First-principles data

Q: What does rev-vdW-DF2//r2SCAN+rVV10 give for the reaction Mo(cht)(CO)3 → C10H7MoO3* + H* (by C-H scission, on the surface's metal atoms; Mo(cht)(CO)3 = tricarbonyl(cycloheptatriene)molybdenum) at a full inhibitor layer of acetylacetone (enol) (bound by Hacac → C5H7O2* + ½ H2; 3.4 per nm²) on bare (100) face of TiN (lateral cell area: 1.78 nm²) (remark: not checked against measurements; from a constrained structure, not a true saddle; its electronic state is in doubt)?
A: The surface reaction barrier starting from the adsorbed state is 5.11 eV.

Task: estimate the r2SCAN+rVV10 result for an inhibitor layer of butanethiol (bound by BuSH → C4H9S* + ½ H2) on bare W(110) (1.48 nm² cell) (remark: this method missed its lab check on layers' densities and losses).
Answer: differential reaction energy per molecule between coverages of 0 and 0.7 nm⁻² -2.81 eV